First-principles data

## orthorhombic Cs2AgSb (cesium silver antimonide) (space group Cmcm)
LAK results
enthalpy of formation: -0.51 eV/atom

## cubic Ca2AuAs (calcium gold arsenide) (space group Fm-3m)
DFT (LDA) results
enthalpy of formation: -1.03 eV/atom